DFT-HSE06 predicts that a C antisite on the Si site complexed with the Si vacancy (C_{Si}–V_{Si}) in 4H-silicon carbide (4H polytype, charge -3, spin 1/2, on the hexagonal site of Si and the quasi-cubic site of Si, about Cs symmetry, nucleus: C with 1 C at 1.69 Å and 3 Si at 1.92 to 1.95 Å, 2.74 Å from the atom with the most spin) has a principal ¹³C hyperfine coupling constant of smallest magnitude of 19.2 MHz, a ¹³C hyperfine principal value A2 (intermediate in magnitude) of 20.0 MHz, an A(¹³C) principal value (largest in magnitude) of 32.8 MHz and a core-polarization contribution to the ¹³C isotropic hyperfine coupling constant of -4.50 MHz.